r2SCAN+D4 run on BiSb2As in R3m finished: volume = 29.6 Å³/atom
DFT-r2SCAN run on Ca2La2NiO7 in C2 finished: volume = 12.9 Å³/atom
DFT-r2SCAN run on Na3AgY4CdF18 in P3 finished: volume = 12.2 Å³/atom
DFT-r2SCAN run on hafnium manganese silicide (HfMnSi) in Pnma finished: volume = 15.6 Å³/atom
r2SCAN+rVV10 run on MoGa6Al7Sb6As7P in R3 finished: volume = 25.3 Å³/atom
DFT-r2SCAN run on MnPtCd in Imm2 finished: volume = 16.6 Å³/atom
DFT-r2SCAN run on tungsten rhenium silicide (W2ReSi) in P4/nmm finished: volume = 14.7 Å³/atom
DFT-r2SCAN run on NiBi2 in P63/mmc finished: volume = 25.0 Å³/atom